[r²SCAN on HSE06 geometries] bixbyite In2O3 [Ia-3], Ga on In's site next to N on O's site, charge 0, spin 1/2, on the In site with 6 O at a mean 2.19 Å, about C1 symmetry, nucleus: In with 6 O at 2.13 to 2.23 Å, 4.19 Å from the atom with the most spin (remark: the isotropic part lacks core polarization): Fermi contact hyperfine parameter a of ¹¹⁵In = -15.3 MHz, anisotropic ¹¹⁵In hyperfine interaction constant b (A∥ = a + 2b) = 0.75 MHz
[HSE06] zinc-blende InP [F-43m], S on P's site next to a vacancy of In, charge 0, spin 1, about Cs symmetry, nucleus: In with 4 P at 2.55 to 2.57 Å, 2.55 Å from the atom with the most spin, mean of 2 alike (remark: the ground state is unsure; the isotropic part lacks core polarization): Fermi contact hyperfine parameter a of ¹¹⁵In = -50.3 MHz, anisotropic ¹¹⁵In hyperfine interaction constant b (A∥ = a + 2b) = 1.72 MHz